{"compound": "L12 LaPd3", "space_group": "Pm-3m", "system": "(111) surface, 9.6 Å film", "method": "PBE", "density of electronic states g(E) within roughly 0.2 eV on either side of the Fermi level [states/eV per atom]": 0.314}
{"compound": "Hf3Co2Ge3", "space_group": "Cmcm", "system": "(001) surface, 6.6 Å film", "method": "PBEsol", "density of electronic states g(E) within roughly 0.2 eV on either side of the Fermi level [states/eV per atom]": 0.968}
{"compound": "YB2 (yttrium diboride)", "system": "(11-20)-cut slab, about 10 Å thick, with Hf for the outermost Y", "method": "WC", "density of electronic states g(E) within roughly 0.2 eV on either side of the Fermi level [states/eV per atom]": 0.554}
{"compound": "VFe", "space_group": "Pm-3m", "method": "PBEsol", "density of electronic states g(E) within roughly 0.2 eV on either side of the Fermi level [states/eV per atom]": 1.335, "average electron speed at the Fermi level [10⁵ m/s]": 2.818, "spin polarisation near the Fermi level [%]": 62.36, "maximum site-projected spin moment [μB]": 0.924, "lab value": "ordered moment = 0.9 μB (for Fe, ordered alloy, sublattice average, slight atomic disorder, neutron diffraction)"}